DFT results

corundum (aluminium oxide), V(O)–H(i) pair, charge -1, C1 symmetry by HSE06 at r2SCAN's lattice → smallest bond length r(H–Al) at the defect centre 1.530 Å